Calculated properties

[HISS] oxygen vacancy (V_O) close to the interface between amorphous ZrO₂ and amorphous Al₂O₃, z = 5.7 Å into a-ZrO₂ (z = 0 at interface 1), bonding neighbors: 3 Zr (remark: one site in one model; the glass itself may hold the carrier; the same calculation in HSE06 missed its lab check): transition level above valence band of amorphous ZrO2 (+1/0) = 5.15 eV